Calculated properties

Calculations on the band of the bend of OH bonded to Si (mixed with the Si-O stretch of OH bonded to Si; motion of the slab's own bonds; one mode per cell) at the reacting site after the step O-H* + Hf(NMe2)4 → O-Hf(NMe2)3* + HNMe2 on Si0.5Ge0.5(100), with OH on each dimer's Si and H on its Ge, on alternate sides of the row (1.2 nm² cell) with r²SCAN+rVV10 (remark: not checked against measurements; one random arrangement of the alloy; the product may have lower forms) yield an infrared intensity (per cell, field normal to the surface) of 0.5 km/mol.
With r²SCAN+rVV10, we obtain for the reaction Cd* + F* + SiI4(g) → CdI* + SiFI3(g) at a top Cd atom (originally bonded to 7 F) on CdF2 surface with (111) orientation (1.50 nm^2 surface supercell) (remark: not checked against measurements) a reaction energy of the ligand's uptake of -1.79 eV.
Calculations on the band of the Ru-C stretch of CH bonded to two C and Ru (mixed with the skeletal bend at C bonded to three C and Ru; skeletal bend at Ru bonded to five C and two O; one mode per cell) at the reacting site after the step O-H* + Ru(EtCp)(dmpd) → O-Ru(dmpd)* + EtCpH (dmpd = 2,4-dimethylpentadienyl) on α-cristobalite SiO2(101) with 4.9 single silanols per nm² (1.6 nm² cell) with rev-vdW-DF2 (remark: such values missed their lab check in r2SCAN+rVV10; the product may have lower forms) yield a harmonic wavenumber of 446 cm-1.
With HSE06 on r²SCAN geometries, we obtain for a Zn atom (bonded to 4 O at 1.92 to 1.98 Å) in amorphous Ga-Zn-O with Ga:Zn = 1:1 (non-defective cell, melt-quench realization 8) (remark: such values missed their lab check; a learned potential made the glass) a quadrupole coupling C_Q of ⁶⁷Zn of 14.2 MHz.
Calculations on the gas-phase ligand exchange TaH(CH3)3Cl + BH3 → TaH2(CH3)3 + BH2Cl with collision-limit rate theory on CCSD(T)//ωB97X-D3(BJ) (remark: not checked against measurements; no saddle was found, and the real rate may be far lower; the pair may be trapped as a complex) yield a log10 of an upper bound on the rate constant in cm³ molecule⁻¹ s⁻¹ (100 °C, high-pressure limit) of -20.0, a log10 of an upper bound on the rate constant in cm³ molecule⁻¹ s⁻¹ (200 °C, high-pressure limit) of -17.4, a log10 of an upper bound on the rate constant in cm³ molecule⁻¹ s⁻¹ (300 °C, high-pressure limit) of -15.7 and a log10 of an upper bound on the rate constant in cm³ molecule⁻¹ s⁻¹ (400 °C, high-pressure limit) of -14.5.
Calculations on an O atom (bonded to 2 In and 1 Ga at 1.94 to 2.13 Å) in amorphous In-Ga-Zn oxide (In:Ga:Zn = 4:1:1) (defect-free, quenched sample 5) with r2SCAN meta-GGA (remark: such values missed their lab check; a learned potential made the glass) yield a quadrupole coupling C_Q of ¹⁷O of 5.85 MHz and a field-gradient asymmetry η of 0.42.
With HSE06 on r²SCAN geometries, we obtain for Cr substituting for Al at a c-type threading screw dislocation (TSD) in AlN (aluminum nitride) (space group P6_3mc, hexagonal) (b = [0001], line direction [0001], lowest-energy core found, one defect every 10.0 Å along the line) (remark: not checked against measurements) a most stable charge state (at the core, Fermi level at mid-gap) of -1 e, a most stable charge state (in the bulk, Fermi level at mid-gap) of 0.00 e, a transition level above the bulk valence band (0/-1, at the core) of 2.72 eV, a transition level above the bulk valence band (-1/-2, at the core) of 3.84 eV, a transition level above the bulk valence band (+2/+1, in the bulk) of 0.12 eV and a transition level above the bulk valence band (+1/0, in the bulk) of 2.47 eV.
Calculations on the germanium-zinc pair (Ge_In–Zn_In) in c-indium oxide (lowest formation energy configuration for each q) with r2SCAN meta-GGA (remark: not checked against measurements) yield a lowest principal value of the elastic dipole (positive if it expands the crystal) (charge 0) of -18.4 eV, a middle principal value of the elastic dipole (positive if it expands the crystal) (charge 0) of -14.6 eV and a highest principal value of the elastic dipole (positive if it expands the crystal) (charge 0) of -13.0 eV.
Calculations on a Si dangling bond (backed by two C and one N) with an added Br near the nitrided SiO2/4H-SiC(11-20) interface (0.7 Å from interface 2, 4H-SiC side) with HISS (remark: one site in one model; the site was built around H, so may be tight; a lower structure may be missing; not checked against measurements) yield a passivation reaction energy (negative if exothermic) exchanging atoms with Br2 molecules (Fermi level at mid-gap of 4H-SiC) of -1.79 eV and a passivation reaction energy (negative if exothermic) from HBr, releasing 1/2 H2 (Fermi level at mid-gap of 4H-SiC) of -1.23 eV.
Calculations on N2 on an otherwise clean Cu(100) surface (molecular adsorption, coverage 0.99 nm⁻²) with r²SCAN+rVV10 yield a shortest bond from adsorbate N to surface Cu of 1.96 Å and a largest change in N-N bond length on adsorption of 0.009 Å.
With LAK on r²SCAN geometries, we obtain for an O atom (bonded to 3 In and 1 Zn; 3.76 Å from the defect) at interstitial H (charge -1; as H on metal; nearest metals Zn at 1.7 Å, In at 1.9 Å, Zn at 2.2 Å, In at 2.5 Å and Zn at 2.9 Å) in amorphous In-Zn-O with In:Zn = 1:3 (remark: such values missed their lab check; a learned potential made the glass; usually not the lowest form at this charge) a quadrupole coupling C_Q of ¹⁷O of 2.13 MHz.
Calculations on HCO adsorbed on Ru(0001) precovered with 3.1 Me-amd per nm² (1.59 nm² cell, Me-amd: N,N'-dimethylacetamidinate) with r²SCAN+rVV10//rev-vdW-DF2 (remark: the same calculation in rev-vdW-DF2 missed its lab check on clean surfaces; an adsorbed state may be short-lived) yield a formation energy (against CH4(g), H2O(g) and H2(g)) of 1.38 eV.
Calculations on vacancy-mediated migration of magnesium in ScAl (space group Pm-3m, cubic) (substitutional on the Al site, paired with V_Al) with optB86b-vdW on r²SCAN geometries (remark: not checked against measurements) yield a solute-vacancy binding energy (positive if they attract) of 0.00 eV.
Calculations on chd adsorbed on Rh(111) precovered with 3.0 PF3 per nm² (1.01 nm² cell, chd: 1,3-cyclohexadiene) with rev-vdW-DF2 (remark: this method missed its lab check on clean surfaces) yield an adsorption energy (negative if bound) of -2.30 eV and a change in adsorption energy from the clean surface (positive if weaker) of 0.10 eV.
With r²SCAN ΔSCF on r²SCAN+rVV10 geometries, we obtain for an N atom (in C2H6N; bonded to 2 C, and to Ti of the surface) of the adsorbed product of the step Sn(NMe2)4 → Sn(NMe2)3* + NMe2* on clean TiN(100) surface (θ = 0.86 nm⁻²) (remark: its lab check passed, but had no case like this; the product may have lower forms) an initial-state part of the N 1s shift (relative to the substrate's own line) of -0.32 eV.
Calculations on diffusion of interstitial tantalum in CaF2 (calcium fluoride) (space group Fm-3m, cubic) (path: the lowest for long-range travel, charge +2) with HSE06 hybrid DFT (remark: not checked against measurements) yield a migration barrier of 2.94 eV and a migration volume (positive if pressure raises the barrier) of 14.8 Å³.